orthorhombic TiGe2 (111) with a hexagonal VP (10-10) overlayer | r²SCAN+rVV10 | work per unit area to separate the interface into two free surfaces 1.99 J/m^2 | minimum interfacial distance 2.30 Å | contact potential difference 0.454 eV